Computed values

r2SCAN+rVV10 run on β-Ga2O3 film (C2/m phase, (001) orientation, free-standing, 6 cation layers), indices based on a 12.2 × 3.0 × 5.8 Å unit cell, 2×1 supercell, coverage of 5 H2O per 37 Å² on each side (remark: not checked against measurements) finished: mean cation Bader charge QB in cation layer 1 from the surface, averaged over the upper and lower faces = 1.95 e, mean cation Bader charge QB in cation layer 2 from the surface, averaged over the upper and lower faces = 1.96 e, mean cation Bader charge QB in cation layer 3 from the surface, averaged over the upper and lower faces = 1.95 e
optB88-vdW//r2SCAN+rVV10 run on amorphous SiO2 film surface with an areal OH density of 4.1/nm², reaction O-H* + MoCl5 → O-MoCl4* + HCl at a full inhibitor layer of tris(dimethylamino)(methyl)silane (bound by SiMe(NMe2)3 + H* → SiC5H15N2* + C2H7N; 1.4 per nm²), surface cell area 1.45 nm² (remark: not checked against measurements; from a constrained structure, not a true saddle; one patch of a glass that a learned potential made; the slab has a lower form) finished: apparent barrier (transition state vs. separated reactants) = -0.31 eV, change in transition-state energy due to the inhibitor (inhibited − uninhibited, most favorable site on each) = 0.31 eV
ωB97M-V/SMD//B3LYP-D4 run on second transition state in the aqueous cleavage of the Si-O bond of Si(OH)-O at a bridgehead of the cage Si(OSiH2O)3SiH (a cluster model of SiO2) by F⁻, 3 further explicit waters, etchant at 1 mol/L, associative path; at this point: Si-O breaks finished: Wiberg bond order (WBO) of the silicon–oxygen bond to the leaving group = 0.21, net atomic charge of the silicon centre from intrinsic atomic orbitals = 1.94 e, IAO charge on the leaving O = -1.03 e
HSE06 ΔSCF on r2SCAN+rVV10 geometries run on bare Si(100), with buckled dimers (p(2×2)), Si atom (bonded to 3 H and N; one of 3 alike) of intact adsorbed trisilylamine, coverage 0.85 per nm² (remark: not checked against measurements; at best metastable, as a reacted form is lower) finished: Si 2p3/2 core-electron binding energy shift (ΔCEBE) relative to Si attached to 3 H and N in an isolated SiH3(NSi2H6) molecule = -0.45 eV
r2SCAN + Boltzmann transport with a constant mean free path run on hexagonal Al5Ba5Sn [P-6m2], r2SCAN-optimized geometry (remark: this method missed its lab check) finished: ordinary low-field Hall coefficient RH for B ∥ a at 295 K (negative for electrons) = 12.3 ×10⁻¹⁰ m³/C, low-field ordinary Hall coefficient RH at 295 K for B ∥ c = -3.55 ×10⁻¹⁰ m³/C, ordinary Hall coefficient R0 in the weak-field limit at 295 K, averaged over directions (negative for electron-like carriers) = 7.00 ×10⁻¹⁰ m³/C
PBEsol run on scandium-doped GaN, rocksalt phase, doping level 29.2% of cation sites, fully relaxed, single Ga34Sc14N48 SQS (remark: the same calculation in HSE06 missed its lab check) finished: calculated electronic band gap (counting any defect levels) = 1.89 eV
rev-vdW-DF2 run on CH3CH2CHC* → CH3CHCHC* + H* on the Sc/Si-terminated ScSi(010) surface (lattice constants c < a < b) (remark: the program warned about an electronic state) finished: dTS(C-H), breaking bond = 1.80 Å, magnitude of the imaginary frequency at the transition state in the rigid-slab approximation = 790 cm^-1, net adsorbate charge at the transition state from Bader analysis = -2.23 e, ZPVE correction to the forward barrier height = -0.15 eV
optB88-vdW//rev-vdW-DF2 run on CH3CH2CHCH2* on Ir(111) (remark: the same calculation in rev-vdW-DF2 missed its lab check) finished: Ead (negative = bound) = -1.41 eV, formation energy w.r.t. CH4(g) + H2(g) = 2.03 eV
r2SCAN on HSE06 geometries run on cubic diamond (C), NV center, charge -2, spin 1/2, about Cs symmetry, nucleus: C with 3 C at 1.48 to 1.51 Å, with the most spin, mean of 2 alike finished: net spin within the atom's Voronoi cell = 0.388 electrons
r2SCAN-D4/SMD//B3LYP-D4 run on Si cluster model SiF3-SiH3 undergoing Si-Si oxidation by aqueous peroxyacetic acid, reactants plus 3 explicit H2O, etchant conc. 1 M, multistep oxidative route (remark: this method missed its lab check; the change with temperature is unreliable) finished: per-bond log10 TST rate (rate in s⁻¹) for 1 M etchant at T = 80 °C = 7.2
ωB97M(2)//PBE0-D3(BJ) run on the gas-phase reaction Si(nPr)Cl3 → Si(nPr)Cl2 + Cl finished: reaction enthalpy for bond cleavage at 298 K = 470.6 kJ mol⁻¹
rev-vdW-DF2 run on step in which adsorbed CH3NC(CH3)NCH2 and adsorbed O react to give adsorbed CH3NC(CH3)NCH and adsorbed OH on Ru(10-11) (remark: this method missed its lab check) finished: activation barrier from reactants adsorbed at infinite separation = 1.32 eV
rev-vdW-DF2 run on bare AlN(10-10), band of the umbrella of CH3 bonded to Si (mixed with the umbrella of CH3 bonded to Al and Si; 2 modes per cell) at the reacting site after the step SiMe3(NMe2) → SiMe3* + NMe2*, 0.9 nm² surface cell (remark: the product may have lower forms) finished: ω_harm (intensity-weighted mean) = 1233 cm^-1
a collision-limit estimate on PBE0-D3(BJ) run on gas-phase reaction Mo(NEt2)6 → Mo(NEt2)5 + NEt2 (remark: not checked against measurements; a species has a lower, rearranged form; at the collision or kT/h limit) finished: upper-limit estimate of log10(k∞ / s⁻¹) at T = 300 °C = 13.1, upper-limit estimate of log10(k∞ / s⁻¹) at T = 400 °C = 13.1
r2SCAN with a full core hole run on am-InGaZnO4, O atom (neighbours In at 2.07 Å (which has 5 O), In at 2.14 Å (6 O), In at 2.17 Å (6 O)), defect-free quenched configuration #8, spectral broadening 1 eV, measured ZnO peak used as the energy calibration standard (remark: not checked against measurements; a learned potential made the glass) finished: oxygen K-edge photoabsorption cross section at peak 1 of 2 = 1.04 Mb, σ_peak (O K-edge, 2nd of 2 peaks) = 0.80 Mb
HSE06 (partly with r2SCAN force constants) + T-matrix and Boltzmann transport run on zinc-blende BP [F-43m], ruthenium atom occupying a boron lattice site, q = +1, without phonon-carrier scattering (remark: the same calculation in r2SCAN missed its lab check on dopants that give free carriers; from a small supercell, whose images affect the defect strongly) finished: threshold defect concentration (10% decrease in lattice thermal conductivity κ_lat, 300 K) = 1.2e+18 cm^-3, threshold defect concentration (50% decrease in lattice thermal conductivity κ_lat, 300 K) = 2.9e+19 cm^-3
PBE0-D3(BJ) run on the gas-phase reaction Y(NEtMe)3 + NH3 → Y(NH2)(NEtMe)2 + HNEtMe finished: size of the imaginary frequency along the reaction coordinate at the transition state = 1274 cm^-1, dTS(N-H), breaking bond = 1.288 Å, dTS(Y-N), breaking bond = 2.340 Å, r‡(N···H), forming = 1.355 Å, r‡(Y···N), forming = 2.370 Å
HSE06 run on α-Al2O3, gold at an interstitial site, total magnetic moment 0 μB for q = +3 and 1 μB for q = +2, metastable configuration at q = +2 (remark: the same atoms are lower as another defect) finished: generalized coordinate change ΔQ, charge states +3/+2 = 2.16 amu^½ Å, max. atomic displacement, +3/+2 = 0.19 Å
r2SCAN run on indium zinc oxide (amorphous, 1 In per 2 Zn), O atom (bonded to 3 In and 1 Zn; 3.77 Å from the defect) at an O vacancy holding two H (charge 0; as two H on metals; the missing O was bonded to 4 In; nearest metals In at 2.3 Å, In at 2.6 Å, In at 2.6 Å, In at 2.8 Å and Zn at 3.0 Å) (remark: not checked against measurements; a learned potential made the glass; with the core hole its sign may differ) finished: O 1s binding energy shift in the initial-state approximation, relative to the O mean in the pristine film = -0.03 eV, O 1s binding energy shift in the initial-state approximation, relative to the same atom without the defect = -0.05 eV
ωB97M-V//ωB97X-D3(BJ) run on gaseous ZrCl3(NC4H8), name: trichloro(pyrrolidino)zirconium finished: weight of Zr-centered 4d orbitals in the relaxed anion's excess-electron orbital = 74 %, weight of Cl-centered 3p orbitals in the relaxed anion's excess-electron orbital = 10 %, weight of Zr-centered 5s orbitals in the relaxed anion's excess-electron orbital = 8 %, contribution from outside the free atoms' occupied shells to the extra electron's orbital in the optimised anion = 7 %, excess-electron orbital RMS radius (optimised anion) = 1.7 Å
transition-state theory with Eckart tunneling on PBE0-D3(BJ)//ωB97X-D3(BJ) run on gas-phase ligand-exchange reaction Zn(CH3)2 + Si2H6 → ZnH(CH3) + CH3SiH2SiH3 (remark: not checked against measurements) finished: decadic logarithm of the reaction rate constant in cm³ per molecule per second at 100 °C in the high-pressure limit = -32.4, decadic logarithm of the reaction rate constant in cm³ per molecule per second at 200 °C in the high-pressure limit = -28.5, decadic logarithm of the reaction rate constant in cm³ per molecule per second at 300 °C in the high-pressure limit = -25.9, decadic logarithm of the reaction rate constant in cm³ per molecule per second at 400 °C in the high-pressure limit = -24.1
ωB97M-V/C-PCM//B3LYP-D4 run on aqueous cleavage of the Si-O bond of Si(CH2Cl)(OH)2-OSiH3 (a cluster model of a low-k film or a silane's monolayer) by HF with H3O⁺, 3 extra explicit H2O, [preassociated etchant] = 1 M, associative mechanism (remark: this method missed its lab check; the vibrations don't confirm a saddle) finished: Gibbs free energy of the fourth transition state (Si-O bond cleavage) relative to the separated reactants at 25 °C = 39.0 kJ mol⁻¹
HSE06 on r2SCAN+rVV10 geometries run on orthorhombic Pbcn HfO2, pinned to the (001) surface mesh of the polar phase at +2% biaxial strain, own lowest-energy film orientation (remark: not checked against measurements) finished: energy relative to the polar orthorhombic Pca2_1 film = 47.3 meV per formula unit
PBE0-D3(BJ)//ωB97X-D3(BJ) run on pre-abstraction complex for TiI4 + CH3 → TiI3 + CH3I (gas phase), calculated as a doublet (remark: not checked against measurements) finished: enthalpy at 298 K with respect to the infinitely separated reactants = -4.7 kJ mol⁻¹